Simulation summary

According to r²SCAN, SSc2 (P63mc) has a volume of 20.8 Å³/atom.

According to PET-OMat-S (machine-learned potential), Sc6CuTeSe (P-62c) has a bulk modulus of 72 GPa.